First-principles data

PBE predicts that BiMnO2S (P4mm, no. 99) has a ΔH_f of -1.12 eV atom⁻¹.
LDA gives GeInSbS4 (I-4m2, no. 119) a ΔH_f of -0.36 eV atom⁻¹.
PBE gives CaBe3O4 (P-62c) a ΔH_f of -2.73 eV atom⁻¹.
r2SCAN predicts that In4P2AsSb (Amm2, no. 38) has a ΔH_f of -0.31 eV atom⁻¹.
LAK gives TiSi3O8 (C2/m) (remark: doubtful: it includes the strain energy of another functional's geometry) a ΔH_f of -2.91 eV atom⁻¹.
revPBE predicts that Ge2SbGaTe5 (P3m1, no. 156) (remark: doubtful: it includes the strain energy of another functional's geometry) has a ΔH_f of -0.10 eV atom⁻¹.
MACE-MPA-0 (machine-learned potential) predicts that Sr2InTaO6 (P21/c) has a ΔH_f of -2.85 eV atom⁻¹.
PBEsol predicts that ZrNbF6 (Fm-3m, no. 225) has a ΔH_f of -2.95 eV atom⁻¹.
PBEsol predicts that Na2PdF6 (Fm-3m) has a ΔH_f of -1.95 eV atom⁻¹.
MACE-MPA-0 (machine-learned potential) predicts that Ru3Ir (P-6m2, no. 187) has a ΔH_f of -0.01 eV atom⁻¹.
LAK gives TaW2CN2 (P3m1, no. 156) a ΔH_f of -0.41 eV atom⁻¹.
LDA predicts that P2TeO8 (Pnnm) (started as P21/c) (remark: doubtful: it includes the strain energy of another functional's geometry) has a ΔH_f of -1.82 eV atom⁻¹.
AM05 predicts that Ni4AgCuBi2 (Pm) (remark: doubtful: it includes the strain energy of another functional's geometry) has a ΔH_f of 0.16 eV atom⁻¹.
PBEsol predicts that GeBiSbS4 (I-4m2, no. 119) has a ΔH_f of -0.22 eV atom⁻¹.
PBEsol predicts that La2CrFeO6 (R-3, no. 148) (remark: doubtful) has a ΔH_f of -2.55 eV atom⁻¹.
r2SCAN+D3(BJ) predicts that In2GaAlO6 (P-6m2, no. 187) (remark: doubtful: it includes the strain energy of another functional's geometry) has a ΔH_f of -2.27 eV atom⁻¹.
PBE predicts that Ba3Ni4Sn8 (C2/m, no. 12) has a ΔH_f of -0.42 eV atom⁻¹.
PBE predicts that CuSnP2 (I-42d) has a ΔH_f of 0.03 eV atom⁻¹.
optB88-vdW predicts that TaMoS4 (P-6m2, no. 187) (remark: doubtful: it includes the strain energy of another functional's geometry) has a ΔH_f of -1.21 eV atom⁻¹.
PBE+U gives BaCoF4 (Cmc2_1, no. 36) a ΔH_f of -3.29 eV atom⁻¹.
r2SCAN+D3(BJ) gives Li2AuAs (Fm-3m, no. 225) a ΔH_f of -0.53 eV atom⁻¹.
MACE-MPA-0 (machine-learned potential) gives HfZrNbN3 (P-3m1, no. 164) a ΔH_f of -1.52 eV atom⁻¹.
PBEsol predicts that MgGeN2 (P3m1, no. 156) (remark: doubtful: two programs disagree under PBEsol) has a ΔH_f of -0.50 eV atom⁻¹.
AM05 predicts that KYSn2O6 (Fm-3m) (remark: doubtful: it includes the strain energy of another functional's geometry) has a ΔH_f of -1.85 eV atom⁻¹.
r2SCAN gives Cu3Au-type Pt3In a ΔH_f of -0.43 eV atom⁻¹.
PBEsol predicts that WTi3Si4 (Pmm2, no. 25) has a ΔH_f of -0.47 eV atom⁻¹.
TPSS gives In5As2Sb3 (R3m, no. 160) (remark: doubtful: it includes the strain energy of another functional's geometry) a ΔH_f of -0.10 eV atom⁻¹.
PET-OMat-S (machine-learned potential) predicts that Co3Pd (P-6m2) has a ΔH_f of 0.06 eV atom⁻¹.
PET-MAD-S 1.6+D3(BJ) (machine-learned potential) predicts that Zn2AsBr (P2, no. 3) has a ΔH_f of -0.50 eV atom⁻¹.
WC gives Al2SnWO8 (Cm) (remark: doubtful: it includes the strain energy of another functional's geometry) a ΔH_f of -2.34 eV atom⁻¹.
PBE+U gives MgMnTi2O6 (R3, no. 146) a ΔH_f of -3.17 eV atom⁻¹.
r2SCAN predicts that TiGeO4 (Pmn2_1, no. 31) (remark: doubtful: it includes the strain energy of another functional's geometry) has a ΔH_f of -2.59 eV atom⁻¹.